PBE gives the (11-20) facet of w-BN (No. 186) (7.7 Å thick) an electron affinity of 2.66 eV. Experiment gives BN (cubic, F-43m) an electron affinity of -0.3 eV.